Calculated properties

| crystal | functional | remark | result |
|---|---|---|---|
| isolated Re atom on free-standing monolayer 1H-MoS2 with one Nb-for-Mo substitution | RPBE on r²SCAN+rVV10 geometries | not checked against measurements; a trap on the path costs more to leave; assumes that the spin changes freely | through-sheet diffusion barrier from where the atom lands 2.09 eV |
| single nitrogen atom on a suspended single-layer 1H-WS2 membrane with one sulfur atom missing from its upper side | RPBE-D3(0) on r²SCAN+rVV10 geometries | r2SCAN+rVV10 missed the one such barrier measured; a lower path may be missing; the atom probably desorbs more easily than it passes; partly strain, at r2SCAN+rVV10's lattice constant | barrier for passage through the layer for an atom arriving from above, measured from where it lands 7.22 eV; bottom-to-top penetration barrier from the landing site 2.42 eV |
| one Sc atom on suspended single-layer 1T-ZrS2 with a closest-spaced pair of V_S, one per face | r²SCAN+rVV10 | not checked against measurements; may not be converged; the empty opening is metastable; a trap on the path costs more to leave; the highest hop lies on one face, not in the crossing | through-sheet diffusion barrier from where the atom lands 1.07 eV |
| one Ca atom on free-standing monolayer 1H-NbS2 with one S vacancy in the upper face | RPBE on rev-vdW-DF2 geometries | not checked against measurements | top-to-bottom penetration barrier (Eb) from the as-landed adsorbed state 3.80 eV; Ea for penetration of the sheet from below, from the landing site 3.80 eV |
| one Se guest atom on suspended monolayer graphene with a V2 vacancy in which the 4 rim carbons are replaced by N | RPBE-D3(0) on r²SCAN+rVV10 geometries | r2SCAN+rVV10 missed the one such barrier measured; the top is no saddle, but the path's highest minimum; only between two bound sites, not for getting free; partly strain, at r2SCAN+rVV10's lattice constant | permeation barrier across the sheet relative to the landing site 0.00 eV |
| single Sr adatom on suspended graphene containing a divacancy with its 4 edge atoms alternately replaced by N and O | HSE06+rVV10 on r²SCAN+rVV10 geometries | not checked against measurements; leaving the opening costs more | through-sheet diffusion barrier from where the atom lands 2.10 eV |